Simulation summary

Within rev-vdW-DF2, COOH/Ru(0001) precovered with p-cymene at a density of 0.6 nm⁻² (1.59 nm² cell, cymene: p-cymene) is found to have a net adsorbate charge (Bader partitioning of the electron density) of -0.45 e, a ΔΦ_ads of 0.11 eV and a harmonic ν_max of the adsorbate of 3530 1/cm.